Calculations on the (100) H$_2$InPO$_5$ surface (space group #2) (10.4 Å film) with r²SCAN yield an ionization potential of 6.99 eV.